When the aqueous cleavage of the Si-O bond of Si(OH)3-OC2H5 (a cluster model of deposited SiO2) by HF2⁻ (3 further explicit waters, etchant at 1 mol/L, associative path) is calculated with ωB97M-V/C-PCM//B3LYP-D4 (remark: this method missed its lab check; in ωB97M-V/SMD it lies below a neighboring minimum, so is no barrier from that side), the Gibbs energy ΔG of the Si–O bond-breaking transition state TS3 at 25 °C referenced to infinitely separated reactants is 23.3 kJ mol⁻¹. We ran ωB97M-V/SMD//B3LYP-D4 on As-doped oxide etching by H$_3$PO$_4$(aq) (cluster SiF$_3$-OAs(OH)$_2$, Si-O bond broken) (3 further explicit waters, etchant at 1 mol/L, associative path) (remark: this method missed its lab check; in ωB97M-V/SMD it lies below a neighboring minimum, so is no barrier from that side; a structure keeps a stray imaginary mode) and found that its free energy of the H-transfer transition state TS3 relative to the isolated reactants at 25 °C is 23.3 kJ mol⁻¹. When the Si-O bond-breaking step in wet etching of SiO$_2$ (modeled by the SiF$_3$-OSi(OH)$_2$F cluster) by liquid water (3 further explicit waters, in pure water, associative path) is calculated with ωB97M-V/C-PCM//B3LYP-D4 (remark: this method missed its lab check; in ωB97M-V/SMD it lies below a neighboring minimum, so is no barrier from that side), the free energy of the H-transfer transition state TS3 relative to the isolated reactants at 25 °C is 29.0 kJ mol⁻¹. When the reaction of the H$_2$PO$_4$⁻ anion with TaO(OH)$_2$–OTaO(OH)$_2$ (model compound for Ta$_2$O$_5$) that cleaves the Ta–O linkage in water (3 further explicit waters, etchant at 1 mol/L, a path on which the metal first binds the new group) is calculated with ωB97M-V/SMD//B3LYP-D4 (remark: this method missed its lab check; in ωB97M-V/SMD it lies below a neighboring minimum, so is no barrier from that side; includes the metal's uptake of water; the metal may hold too few waters; forms with a further bridge, which can be much lower, were left out), the Gibbs energy ΔG of the Ta–O bond-breaking transition state TS3 at 25 °C referenced to infinitely separated reactants is -44.1 kJ mol⁻¹. We ran ωB97M-V/SMD//B3LYP-D4 on the aqueous cleavage of the Si-H bond of SiH(GeH3)2-H (a cluster model of SiGe) by OH⁻ (3 further explicit waters, etchant at 1 mol/L, associative path) (remark: this method missed its lab check; in ωB97M-V/SMD it lies below a neighboring minimum, so is no barrier from that side) and found that its free energy of the H-transfer transition state TS3 relative to the isolated reactants at 25 °C is 57.8 kJ mol⁻¹. When the aqueous-phase reaction of F⁻ with SiH$_2$(OH)-SiH$_3$ (Si cluster model) that breaks the Si-Si bond (3 further explicit waters, etchant at 1 mol/L, associative path) is calculated with LC-ωPBE-D3(BJ)/SMD//B3LYP-D4 (remark: this method missed its lab check; in ωB97M-V/SMD it lies below a neighboring minimum, so is no barrier from that side), the free energy of the H-transfer transition state TS3 relative to the isolated reactants at 25 °C is 65.0 kJ mol⁻¹. We ran PBE0-D3(BJ)/SMD//B3LYP-D4 on the aqueous cleavage of the Ge-Ge bond of Ge(SiH3)2(OH)-GeH3 (a cluster model of SiGe) by HF2⁻ (3 further explicit waters, etchant at 1 mol/L, direct path with no adduct) (remark: this method missed its lab check; in ωB97M-V/SMD it lies below a neighboring minimum, so is no barrier from that side) and found that its free energy of the H-transfer transition state TS3 relative to the isolated reactants at 25 °C is 131.8 kJ mol⁻¹. We ran ωB97M-V/SMD//B3LYP-D4 on Si-O bond breaking by HF(aq) in SiO$_2$ modeled as a SiF$_3$-OSiH$_3$ cluster (3 further explicit waters, etchant at 1 mol/L, associative path) (remark: this method missed its lab check; in ωB97M-V/SMD it lies below a neighboring minimum, so is no barrier from that side) and found that its free energy of the H-transfer transition state TS3 relative to the isolated reactants at 25 °C is 5.1 kJ mol⁻¹. We ran LC-ωPBE-D3(BJ)/SMD//B3LYP-D4 on the aqueous cleavage of the Si-Si bond of SiH2(SiH3)-SiH3 (a cluster model of silicon) by OH⁻ with N(CH3)4⁺ (3 further explicit waters, etchant at 1 mol/L, its parts already together, associative path) (remark: this method missed its lab check; in ωB97M-V/SMD it lies below a neighboring minimum, so is no barrier from that side) and found that its free energy of the H-transfer transition state TS3 relative to the isolated reactants at 25 °C is 41.5 kJ mol⁻¹. We ran PBE0-D3(BJ)/SMD//B3LYP-D4 on Si–O scission in SiF$_3$-OH by H$_3$PO$_4$(aq) (3 further explicit waters, etchant at 1 mol/L, associative path) (remark: this method missed its lab check; in ωB97M-V/SMD it lies below a neighboring minimum, so is no barrier from that side) and found that its free energy of the H-transfer transition state TS3 relative to the isolated reactants at 25 °C is 18.0 kJ mol⁻¹. When Si(OH)$_3$–OSiH$_3$ + H2O (aqueous Si–O cleavage assisted by H$_3$PO$_4$, SiO$_2$ cluster model) (3 further explicit waters, etchant at 1 mol/L, associative path) is calculated with DLPNO-CCSD(T)/CBS//B3LYP-D4 plus ωB97M-V/SMD solvation (remark: this method missed its lab check; in ωB97M-V/SMD it lies below a neighboring minimum, so is no barrier from that side), the free energy of the H-transfer transition state TS3 relative to the isolated reactants at 25 °C is 88.3 kJ mol⁻¹ and the G$_{rel}$ of the 4th TS (Si–O bond-breaking step, 25 °C, separated reactants as reference) is 94.7 kJ mol⁻¹. We ran r²SCAN-D4/SMD//B3LYP-D4 on Si–C bond cleavage in Si(OH)$_3$-CH(SiH$_3$)$_2$ (SiC or SiCO cluster model) via acid hydrolysis with H$_3$O⁺ in water (3 further explicit waters, etchant at 1 mol/L, dissociative path) (remark: this method missed its lab check; no saddle was found, so a constrained structure stands in for it; probably too high, as the hydronium must stay beside the bond) and found that its ΔG(TS3, Si–O formation) vs. separated reactants at 25 °C is 121.5 kJ mol⁻¹. When Si–N bond cleavage by F⁻ in the silicon nitride cluster model Si(NH$_2$)F$_2$-NH$_2$ in aqueous solution (3 further explicit waters, etchant at 1 mol/L, associative path) is calculated with DLPNO-CCSD(T)/CBS//B3LYP-D4 plus ωB97M-V/SMD solvation (remark: this method missed its lab check; in ωB97M-V/SMD it lies below a neighboring minimum, so is no barrier from that side), the Gibbs free energy change at 25 °C from the separated reactants to the third transition state (2 H transfers) is 32.7 kJ mol⁻¹. We ran r²SCAN-D4/SMD//B3LYP-D4 on the reaction of the H$_2$F$_3$⁻ anion with SiF$_3$–OSiH$_3$ (model compound for SiO$_2$) that cleaves the Si–O linkage in water (3 further explicit waters, etchant at 1 mol/L, associative path) (remark: this method missed its lab check; in ωB97M-V/SMD it lies below a neighboring minimum, so is no barrier from that side) and found that its free energy of the H-transfer transition state TS3 relative to the isolated reactants at 25 °C is -48.1 kJ mol⁻¹. We ran r²SCAN-D4/SMD//B3LYP-D4 on Ga-As bond breaking by H$_3$PO$_4$(aq) in GaAs modeled as a Ga(OH)$_2$(H$_2$O)-AsH$_2$ cluster (2 further explicit waters, etchant at 1 mol/L, a path on which the metal first binds the new group) (remark: this method missed its lab check; in ωB97M-V/SMD it lies below a neighboring minimum, so is no barrier from that side; includes the metal's uptake of water; the metal may hold too few waters) and found that its Gibbs energy ΔG of the Ga–As bond-breaking transition state TS3 at 25 °C referenced to infinitely separated reactants is -14.4 kJ mol⁻¹. When Ga-P bond breaking by HF(aq) in GaP modeled as a Ga(OH)$_2$(H$_2$O)-PH$_2$ cluster (3 further explicit waters, etchant at 1 mol/L, a path on which the metal first binds the new group) is calculated with ωB97M-V/SMD//B3LYP-D4 (remark: this method missed its lab check; in ωB97M-V/SMD it lies below a neighboring minimum, so is no barrier from that side; includes the metal's uptake of water; the metal may hold too few waters), the Gibbs energy ΔG of the Ga–P bond-breaking transition state TS3 at 25 °C referenced to infinitely separated reactants is -18.6 kJ mol⁻¹. We ran PBE0-D3(BJ)/SMD//B3LYP-D4 on the aqueous cleavage of the Si-Si bond of Si(SiH3)F2-SiH3 (a cluster model of silicon) by water (3 further explicit waters, in pure water, associative path) (remark: this method missed its lab check; in ωB97M-V/SMD it lies below a neighboring minimum, so is no barrier from that side) and found that its Gibbs free energy change at 25 °C from the separated reactants to the third transition state (3 H transfers) is 60.3 kJ mol⁻¹. When the aqueous cleavage of the Si-N bond of Si(NHSiH3)2F-NHSiH3 (a cluster model of silicon nitride) by NH2OH (by its O) (3 further explicit waters, etchant at 1 mol/L, associative path) is calculated with r²SCAN-D4/SMD//B3LYP-D4 (remark: this method missed its lab check), the Gibbs energy ΔG of the Si–N bond-breaking transition state TS3 at 25 °C referenced to infinitely separated reactants is 34.9 kJ mol⁻¹ and the Gibbs free energy change from the separated reactants to the product complex at 25 °C is -9.2 kJ mol⁻¹. When the reaction of H$_2$O$_2$ with Ti(OH)$_2$F–OTi(OH)$_3$ (model compound for TiO$_2$) in water that cleaves the Ti–O linkage but not the reagent's O–O bond (3 further explicit waters, etchant at 1 mol/L, a path on which the metal first binds the new group) is calculated with ωB97M-V/SMD//B3LYP-D4 (remark: this method missed its lab check; in ωB97M-V/SMD it lies below a neighboring minimum, so is no barrier from that side; includes the metal's uptake of water; the metal may hold too few waters; forms with a further bridge, which can be much lower, were left out), the Gibbs free energy of the third transition state (Ti–O bond formation with 2 H transfers) relative to the separated reactants at 25 °C is -6.5 kJ mol⁻¹. We ran ωB97M-V/C-PCM//B3LYP-D4 on Ti-O bond breaking by H$_3$PO$_4$(aq) in TiO$_2$ modeled as a Ti(OH)$_2$F-OTi(OH)$_3$ cluster (3 further explicit waters, etchant at 1 mol/L, a path on which the metal first binds the new group) (remark: this method missed its lab check; no saddle was found, so a constrained structure stands in for it; includes the metal's uptake of water; the metal may hold too few waters; forms with a further bridge, which can be much lower, were left out) and found that its Gibbs energy ΔG of the Ti–O bond-breaking transition state TS3 at 25 °C referenced to infinitely separated reactants is 14.1 kJ mol⁻¹. We ran ωB97M-V/SMD//B3LYP-D4 on wet-chemical oxidation of the Si-H bond in Si(OH)$_3$-H with aqueous PAA (peracetic acid) (3 further explicit waters, etchant at 1 mol/L, multistep oxidation) (remark: this method missed its lab check; probably too high, as this functional overestimates saddles with a long O-O bond) and found that its Gibbs energy of the third transition state relative to the separated reactants (H-O forms, Si-H breaks, O-O breaks and 2 H transfers, 25 °C) is 103.0 kJ/mol. We ran DLPNO-CCSD(T)/CBS//B3LYP-D4 plus ωB97M-V/SMD solvation on the aqueous cleavage of the Si-N bond of Si(NHSiH3)(NH2)2-NH2 (a cluster model of silicon nitride) by OH⁻ (3 further explicit waters, etchant at 1 mol/L, associative path) (remark: this method missed its lab check; in ωB97M-V/SMD it lies below a neighboring minimum, so is no barrier from that side) and found that its Gibbs energy ΔG of the Si–N bond-breaking transition state TS3 at 25 °C referenced to infinitely separated reactants is 22.7 kJ mol⁻¹. We ran r²SCAN-D4/SMD//B3LYP-D4 on the aqueous cleavage of the Si-O bond of Si(OH)F2-OSi(OH)3 (a cluster model of SiO2) by HF (3 further explicit waters, etchant at 1 mol/L, associative path) (remark: this method missed its lab check; in ωB97M-V/SMD it lies below a neighboring minimum, so is no barrier from that side) and found that its Gibbs energy ΔG of the Si–O bond-breaking transition state TS3 at 25 °C referenced to infinitely separated reactants is 23.3 kJ mol⁻¹. When the breaking of the Ge-Si bond in a cluster model of SiGe, GeH$_2$(OH)-SiH$_3$, on reaction with F⁻ in the aqueous phase (3 further explicit waters, etchant at 1 mol/L, associative path) is calculated with PBE0-D3(BJ)/SMD//B3LYP-D4 (remark: this method missed its lab check; no saddle was found, so a constrained structure stands in for it; in ωB97M-V/SMD it lies below a neighboring minimum, so is no barrier from that side), the ΔG(TS3, Ge–O formation) vs. separated reactants at 25 °C is 130.3 kJ mol⁻¹. We ran ωB97M-V/C-PCM//B3LYP-D4 on acid hydrolysis of the Si-O bond in SiF$_3$-OB(OH)$_2$ (a borosilicate glass cluster model) with H$_3$O⁺ in aqueous solution (3 further explicit waters, etchant at 1 mol/L, associative path) (remark: this method missed its lab check; in ωB97M-V/SMD it lies below a neighboring minimum, so is no barrier from that side; probably too high, as the hydronium must stay beside the bond) and found that its free energy of the H-transfer transition state TS3 relative to the isolated reactants at 25 °C is 63.4 kJ mol⁻¹. When the aqueous cleavage of the Si-N bond of Si(OSiH3)(NH2)2-NHSiH3 (a cluster model of silicon oxynitride) by HF (3 further explicit waters, etchant at 1 mol/L, associative path) is calculated with LC-ωPBE-D3(BJ)/SMD//B3LYP-D4 (remark: this method missed its lab check; in ωB97M-V/SMD it lies below a neighboring minimum, so is no barrier from that side), the free energy of the H-transfer transition state TS3 relative to the isolated reactants at 25 °C is -33.3 kJ mol⁻¹. When the reaction of the H$_2$PO$_4$⁻ anion with Si(OH)$_3$–OSiH$_3$ (model compound for SiO$_2$) that cleaves the Si–O linkage in water (3 further explicit waters, etchant at 1 mol/L, associative path) is calculated with r²SCAN-D4/SMD//B3LYP-D4 (remark: this method missed its lab check; in ωB97M-V/SMD it lies below a neighboring minimum, so is no barrier from that side), the Gibbs energy ΔG of the Si–O bond-breaking transition state TS3 at 25 °C referenced to infinitely separated reactants is 59.5 kJ mol⁻¹. When Si–N bond cleavage by aqueous NH$_2$O⁻ in the silicon nitride cluster model Si(NH$_2$)$_2$(OH)-NHSiH$_3$ (3 further explicit waters, etchant at 1 mol/L, associative path) is calculated with ωB97M-V/SMD//B3LYP-D4 (remark: this method missed its lab check; in ωB97M-V/SMD it lies below a neighboring minimum, so is no barrier from that side), the Gibbs energy ΔG of the Si–N bond-breaking transition state TS3 at 25 °C referenced to infinitely separated reactants is 45.0 kJ mol⁻¹. When aqueous Si-O scission with the HF/H$_3$O⁺ pair as the etchant (SiF$_3$-OSi(OSiH$_3$)$_3$ cluster for SiO$_2$) (3 further explicit waters, etchant at 1 mol/L, its parts already together, associative path) is calculated with ωB97M-V/C-PCM//B3LYP-D4 (remark: this method missed its lab check; in ωB97M-V/SMD it lies below a neighboring minimum, so is no barrier from that side), the free energy of the H-transfer transition state TS3 relative to the isolated reactants at 25 °C is 48.9 kJ mol⁻¹. When Si-O bond breaking by HF(aq) in SiO$_2$ modeled as a Si(OH)$_3$-OSiH$_3$ cluster (6 further explicit waters, etchant at 1 mol/L, associative path) is calculated with LC-ωPBE-D3(BJ)/SMD//B3LYP-D4 (remark: this method missed its lab check; in ωB97M-V/SMD it lies below a neighboring minimum, so is no barrier from that side), the Gibbs energy ΔG of the Si–O bond-breaking transition state TS3 at 25 °C referenced to infinitely separated reactants is 47.8 kJ mol⁻¹. When the Si-N bond-breaking step in wet etching of SiCN (modeled by the Si(CH$_3$)(NH$_2$)$_2$-NHSiH$_3$ cluster) by liquid water (3 further explicit waters, in pure water, associative path) is calculated with ωB97M-V/C-PCM//B3LYP-D4 (remark: this method missed its lab check; in ωB97M-V/SMD it lies below a neighboring minimum, so is no barrier from that side), the free energy of the H-transfer transition state TS3 relative to the isolated reactants at 25 °C is 39.1 kJ mol⁻¹. When the aqueous cleavage of the Si-N bond of Si(NH2)3-NHSi(OH)3 (a cluster model of silicon nitride) by H3PO4 (3 further explicit waters, etchant at 1 mol/L, associative path) is calculated with ωB97M-V/SMD//B3LYP-D4 (remark: this method missed its lab check; in ωB97M-V/SMD it lies below a neighboring minimum, so is no barrier from that side), the free energy of the H-transfer transition state TS3 relative to the isolated reactants at 25 °C is -43.5 kJ mol⁻¹.